Task: estimate the transition-state theory on rev-vdW-DF2//r2SCAN+rVV10 result for (cyclopentadienyl)trimethoxohafnium adsorbed on a full inhibitor layer of aniline (bound by aniline → C6H6N* + ½ H2; 1.9 per nm²) on bare Ru(0001) (1.57 nm² cell, gas at 10 Pa) (remark: not checked against measurements; with estimated vibrations).
Answer: log10 θeq of the intact molecule at 250 °C, neglecting reactions -10.4

Q: What does transition-state theory on r2SCAN+rVV10 give for bis(2,4-dimethylpentadienyl)ruthenium adsorbed on a full inhibitor layer of acetic acid (bound by AcOH + OH* → C2H3O2* + H2O; 3.4 per nm²) on amorphous SiO2 with 4.1 OH per nm² (1.45 nm² cell, gas at 10 Pa) (remark: not checked against measurements; one patch of a glass that a learned potential made; the slab has a lower form; with estimated vibrations)?
A: The log10 θeq of the intact molecule at 250 °C, neglecting reactions is -8.4.

Task: estimate the transition-state theory on rev-vdW-DF2//r2SCAN+rVV10 result for ZrCl4 adsorbed on a full inhibitor layer of butanethiol (bound by BuSH → C4H9* + S* + ½ H2; 2.7 per nm²), less one molecule per cell, on W(110) (clean surface) (in-plane cell area 1.48 nm², pressure of the gas 10 Pa) (remark: not checked against measurements; with estimated vibrations).
Answer: log10 θeq of the intact molecule at 250 °C, neglecting reactions 0.0

Task: estimate the transition-state theory on rev-vdW-DF2//r2SCAN+rVV10 result for bis(ethylcyclopentadienyl)ruthenium adsorbed on a full inhibitor layer of hexamethyldisilazane (bound by SiMe3(NHSiMe3) → Si2C6H18N* + ½ H2; 1.7 per nm²), less one molecule per cell, on TiN (100), bare (in-plane cell area 1.78 nm², pressure of the gas 10 Pa) (remark: not checked against measurements; with estimated vibrations).
Answer: log10 θeq of the intact molecule at 250 °C, neglecting reactions -4.0

Task: estimate the transition-state theory on r2SCAN+rVV10 result for WF6 adsorbed on Mo(110) (clean surface) (in-plane cell area 1.12 nm², pressure of the gas 10 Pa) (remark: the adsorbed molecule has a nearly broken bond).
Answer: log10 θeq of the intact molecule at 250 °C, neglecting reactions 0.0

Task: estimate the transition-state theory on optB88-vdW//r2SCAN+rVV10 result for RuO4 adsorbed on a full inhibitor layer of benzenethiol (bound by PhSH + NH2* → C6H5S* + NH3; 3.4 per nm²) on a-Si3N4 surface bearing 4.3 NH2 groups and 4.3 NH groups per nm² (in-plane cell area 1.16 nm², pressure of the gas 10 Pa) (remark: not checked against measurements; one patch of a glass that a learned potential made; the slab has a lower form; with estimated vibrations).
Answer: log10 θeq of the intact molecule at 250 °C, neglecting reactions -8.1

Task: estimate the transition-state theory on optB88-vdW//r2SCAN+rVV10 result for HfI4 adsorbed on OH-terminated amorphous Al2O3 (7.2 OH nm⁻²) (in-plane cell area 1.11 nm², pressure of the gas 10 Pa) (remark: not checked against measurements; includes a surface proton's move; one patch of a glass that a learned potential made; the slab has a lower form).
Answer: log10 θeq of the intact molecule at 250 °C, neglecting reactions 0.0

Task: estimate the transition-state theory on HSE06-D3(BJ)//r2SCAN+rVV10 result for (cyclopentadienyl)tris(dimethylamido)hafnium adsorbed on a full inhibitor layer of hexafluoroacetylacetone (enol) (bound by Hhfac + OH* → C5HO2F6* + H2O; 2.5 per nm²) on OH-terminated amorphous HfO2 (6.7 OH nm⁻²) (in-plane cell area 1.19 nm², pressure of the gas 10 Pa) (remark: not checked against measurements; one patch of a glass that a learned potential made; with estimated vibrations).
Answer: log10 θeq of the intact molecule at 250 °C, neglecting reactions -10.2

Q: What does transition-state theory on rev-vdW-DF2//r2SCAN+rVV10 give for tricarbonyl(trimethylenemethane)ruthenium adsorbed on a full inhibitor layer of 1,3-dimethylimidazol-2-ylidene (bound by IMe → C5H7N2* + ½ H2; 3.4 per nm²) on bare Cu(111) (1.48 nm² cell, gas at 10 Pa) (remark: not checked against measurements; with estimated vibrations)?
A: The log10 θeq of the intact molecule at 250 °C, neglecting reactions is -10.9.